Calculated properties

HISS gives the point defect Mg<sub>Ca</sub>[0] in ordered Ba<sub>0.5</sub>Ca<sub>0.5</sub>Mg<sub>0.5</sub>Zn<sub>0.5</sub> in F-43m, cubic (32-atom cell) an electronic DOS in a window of about ±0.4 eV centered on the Fermi energy of 0.727 states/eV per atom.

r2SCAN gives a substitutional vanadium impurity at the Mn site in MnCoNi<sub>2</sub> in P4/mmm, tetragonal (1 in 8) (remark: doubtful) an electronic DOS in a window of about ±0.4 eV centered on the Fermi energy of 0.646 states/eV per atom, a spin polarisation near the Fermi level of -37.52 %, a total spin magnetic moment of the cell of 46.86 μ_B and a max. atomic spin moment m<sub>s</sub> of 3.596 μ_B.